Task: estimate the PBE0-D4//rev-vdW-DF2 result for Hf(C5H5)2Cl2(cr) (hypothetical molecular crystal built by substitution into the Zr analogue's structure, P-1, 4 f.u. per primitive cell) (remark: the same calculation in rev-vdW-DF2 missed its lab check on differences between like compounds).
Answer: static sublimation energy (no vibrations) 100.3 kJ/mol, sublimation enthalpy at 298 K 95.1 kJ/mol and D4 dispersion part of the static sublimation energy 88.2 kJ/mol

Q: What does r²SCAN+rVV10 give for a slab model of the monoclinic HfO2 (111) surface (P21/c, free-standing, 3 cation layers) (clean slab) (remark: this method missed its lab check)?
A: The change from the bulk in the spacing between cation layers 1 and 2 (counted from the surface, mean of both faces) is -0.3 %.

Task: estimate the LAK result for MgAl2Si2 in P-3m1 (structure optimized with r2SCAN).
Answer: ballistic conductance per area (across the (0001) plane) 0.0668 ×10¹⁵ S/m², ballistic conductance per area (across the (10-10) plane) 0.0442 ×10¹⁵ S/m², ballistic conductance per area (across the (11-20) plane) 0.0438 ×10¹⁵ S/m² and ballistic conductance per area (across the (10-11) plane) 0.0505 ×10¹⁵ S/m²

Task: estimate the ωB97X-D3(BJ) result for gaseous AlH2(NCO)⁺ (doublet, cation of: dihydrido(isocyanato)aluminium).
Answer: Al-H distance (center to ligand) 1.560 Å, Al-N distance 1.883 Å, H-Al-H angle 147 degrees, smallest H-Al-N angle 106 degrees and largest H-Al-N angle 107 degrees

Task: estimate the r²SCAN+rVV10 result for the reaction H* + H* → H2(g) (recombinative desorption) at neighbouring atoms of two dimers in one row (Si-H and Si-H) on otherwise adsorbate-free Si(001)-2×1 at +1.5% in-plane strain (surface cell area 2.44 nm²) (remark: this method missed its lab check on barriers; a bare dimer is flat rather than buckled in some state; on this stretched face a flat dimer may be lower).
Answer: activation barrier 2.26 eV and reverse barrier (from the adsorbed products) 0.17 eV

Q: What does harmonic transition-state theory on RPBE//rev-vdW-DF2 give for the reaction Al(C2H5)F* → AlF* + C2H5* on Al-terminated Al3Ti(110)?
A: The log10 of the forward rate constant in s⁻¹ (200 °C) is 7.4, the log10 of the forward rate constant in s⁻¹ (300 °C) is 8.3, the log10 of the forward rate constant in s⁻¹ (400 °C) is 9.0 and the log10 of the backward rate constant in s⁻¹ (300 °C, per site at unit coverages) is 11.9.

Task: estimate the r²SCAN result for an In atom (with a share of the trapped electrons; neighbours O at 2.13, 2.14, 2.15, 2.24 and 2.49 Å; nearest metal Ga at 2.92 Å; 2.0 Å from the defect) at an O vacancy (charge 0; the missing O was bonded to 2 In and 2 Ga; nearest metals In at 2.0 Å, In at 2.0 Å, Ga at 2.1 Å, Ga at 2.5 Å and Ga at 3.1 Å) in a-In-Ga-O (cation ratio In:Ga = 1:5) (remark: such values missed their lab check, which had only other elements; a learned potential made the glass).
Answer: quadrupole coupling C_Q of ¹¹⁵In 225 MHz and field-gradient asymmetry η 0.29

Task: estimate the transition-state theory on r²SCAN+rVV10 result for the reaction Hf(OtBu)4 → Hf(OtBu)3* + OtBu* (Hf(OtBu)4 = tetrakis(tert-butoxo)hafnium) on amorphous Al2O3 with 7.2 OH per nm² (2.22 nm² cell, gas at 10 Pa) (remark: this method missed its lab check on sticking probabilities; includes a surface proton's move; one patch of a glass that a learned potential made; other bonds change too; the product can fall back, so it assumes a further step that takes 1 s; the saddle may be that of another motion; the slab has a lower form; with estimated vibrations).
Answer: log10 of the net rate per site in s⁻¹, ignoring competing reactions (150 °C) -0.4, log10 of the net rate per site in s⁻¹, ignoring competing reactions (250 °C) -0.6, log10 of the net rate per site in s⁻¹, ignoring competing reactions (350 °C) -3.6 and log10 of the net rate per site in s⁻¹, ignoring competing reactions (450 °C) -5.8